Simulation summary

* cubic ordered In0.75Al0.25As (P-43m, No. 215), substitutional Au on the In site, alloy with an ordered atomic arrangement: DD-RSH-CAM most positive stable charge state 0.00 e
* an O vacancy with added H near the interface of amorphous Al2O3 on amorphous SiO2, 2.1 Å into the amorphous Al2O3 from interface 1: HSE06 (remark: one site in one model; a metastable level; the defect moves or rebonds away from this site; includes a wider rearrangement of the stack; this method missed its lab check) ε(0/-1) − E_VBM, a-Al2O3 3.58 eV
* V_Al near the interface of coherently strained Al0.25Ga0.75N on GaN(0001), 1.6 Å into the Al0.25Ga0.75N from interface 1, the Ga face, (0001), of GaN against Al0.25Ga0.75N, at a site bonded to 4 N, Fermi level at the VBM of GaN, against fcc Al: HSE06 (remark: one site in one model; the defect moves or rebonds away from this site; a hybrid's energy for a metal is a doubtful reference; not checked against measurements) formation energy for a defect charge of +4 7.00 eV, formation energy for a defect charge of +3 7.03 eV, formation energy for a defect charge of +2 7.99 eV
* zinc-blende InAs (F-43m), H on As's site, charge +2, H relaxed off the site, like an interstitial beside a vacancy: PBEsol (partly with r2SCAN force constants) + T-matrix (remark: not checked against measurements; the defect's scattering is probably a little low; a charged defect's resonance can depend on the cell's size; the host's gap nearly or wholly closes in this functional) lowest phonon scattering resonance frequency (sharp or broad) from phase-shift analysis 1.2 THz
* breaking of the Ge-Si bond in a cluster model of SiGe, GeH2(SiH3)-SiH3, on reaction with HF in the aqueous phase, 4 more waters included explicitly, 1 mol dm⁻³ etchant, proceeds directly with no adduct: ωB97M-V/SMD//B3LYP-D4 (remark: this method missed its lab check; ωB97M-V's barriers for Ge and SiGe are far above those from measured etch rates) contribution of the gas-phase electronic energy to Δ‡G at T = 25 °C 155.0 kJ mol⁻¹, ΔΔG‡_solv (continuum model, 25 °C) -24.3 kJ mol⁻¹, zero-point energy contribution to the Gibbs free energy of activation at 25 °C -6.4 kJ mol⁻¹, thermal correction to ΔH‡ at 25 °C (ZPE not included) 3.8 kJ mol⁻¹, entropic contribution (−TΔS‡) to the Gibbs free energy of activation at 25 °C 44.0 kJ mol⁻¹
* beta-Ga2O3 (C2/m, No. 12), substitutional Zn on the Ga site paired with substitutional Mg on the Ga site, charge 0, spin 1, on the Ga site with 4 O at a mean 1.84 Å and the Ga site with 6 O at a mean 2.00 Å, about C1 symmetry, nucleus: O with 1 Ga at 1.89 Å, 1 Zn at 1.98 Å and 1 Mg at 2.07 Å, with the most spin: HSE06 (remark: the ground state is unsure) oxygen-17 hyperfine interaction tensor eigenvalue closest to zero 30.9 MHz, ¹⁷O A-tensor eigenvalue of intermediate magnitude 31.7 MHz, largest-magnitude principal value of the ¹⁷O hyperfine tensor -152 MHz, core spin-polarisation contribution to A_iso(¹⁷O) 52.1 MHz
* non-crystalline Ga-Zn oxide of metal composition Ga:Zn = 2:1, Ga atom (bonded to 5 O; to 4 O without the defect; 3.68 Å from the defect) at interstitial H (charge -1; as H on metal; nearest metals Ga at 1.6 Å, Ga at 2.0 Å, Ga at 2.5 Å, Ga at 3.1 Å and Zn at 3.4 Å): r²SCAN (remark: such values missed their lab check; a learned potential made the glass; usually not the lowest form at this charge) NQCC C_Q for Ga-71 14.3 MHz, quadrupolar asymmetry 0.54
* vacant arsenic site near the boundary between the Al2O3 overlayer and indium-terminated InAs(001), interface 1 (Al2O3 on the upper cation-terminated (001) face of InAs), 2.0 Å into InAs, bonded to 4 In: HISS (remark: one site in one model; a nearby site is lower; a lower state of another sort isn't counted; includes a wider rearrangement of the stack; the defect moves or rebonds away from this site; not converged with the cell's size; the same calculation in HSE06 missed its lab check) effective electron correlation energy, U_eff, of the defect in charge state +2 -0.42 eV
* Au atom occupying an W site in amorphous W39Si23N38, averaged over sites: RPBE on r2SCAN geometries (remark: not checked against measurements; a learned potential made the glass) E_sub (vs. bulk Au and bulk W) 0.94 eV
* amorphous In-Ga-Zn oxide (In:Ga:Zn = 5:1:6), O atom (neighbours Ga at 1.91 Å (which has 3 O), In at 2.10 Å (5 O), In at 2.20 Å (5 O); 3.1 Å from the defect) at an O vacancy with one H 2.0 Å away (charge -1; as H on metal; the missing O was bonded to 1 In, 1 Ga and 1 Zn; the metals nearest to the vacant site are Zn at 1.6 Å, Ga at 1.7 Å, In at 2.3 Å, Zn at 3.4 Å and In at 3.4 Å): r²SCAN (remark: such values missed their lab check; a learned potential made the glass; it may ionize in a larger cell; metals trap two of the electrons, and in HSE06 such forms are almost never as stable as charge +1) ¹⁷O C_Q -3.95 MHz, quadrupolar asymmetry 0.78
* tetragonal Mo2N (I41/amd, No. 141), substitutional Pt on the Mo site: r²SCAN (remark: not checked against measurements; the host's order may not be its lowest; the perfect host can distort, which makes this less sure; the ideal crystal is unstable in this method; may not be converged with the cell's size) heat of solution of platinum (references: bulk Pt and bulk Mo) 1.00 eV
* adsorbed diethylzinc on clean IrO2(110), molecularly adsorbed at 0.83 per nm²: vdW-DF2 (remark: the same calculation in r2SCAN+rVV10 missed its lab check; the thin slab distorts; at best metastable, as a reacted form is lower in r2SCAN+rVV10) energy of adsorption, negative when adsorption is favorable -1.50 eV